Computed values

a shorted capacitor of wurtzite Al0.67Sc0.33N (0001) between W(110) electrodes, 8 cation planes thick, ordered alloy with zigzag chains of the rarer cation, bcc W strained to fit the film, abrupt single-domain model, with 2/3 N added for each outermost cation at its top interface, at the top electrode by TASK on r2SCAN+rVV10 geometries (remark: the same calculation in r2SCAN+rVV10 missed its lab check; an electrode reconstructed; includes any change in the interface's bonding) → ferroelectric modulation of the electron barrier height (polarisation away from minus towards the electrode) -0.08 eV